Q: What does HISS give for the (010) surface of CdHgZnSe₃ [No. 8] (8.4 Å thick layer)?
A: The calculated direct band gap is 2.341 eV.

Q: What does HSE06 give for SnGeSeTe [R3m]?
A: The calculated direct band gap is 0.410 eV and the directionally averaged hole effective mass (harmonic mean) is 0.085 m_0.

Q: What does PBEsol give for the (100) surface of KNa₂VSe₄ [No. 121] (3.7 Å thick layer)?
A: The calculated direct band gap is 1.344 eV.

Task: estimate the SG4 result for a (100)-oriented film of Ba₂Cu₂O₃ (thickness: approx. 13 Å, indexing: ordered cell, substitution: Pb for outermost Ba).
Answer: calculated direct band gap 0.952 eV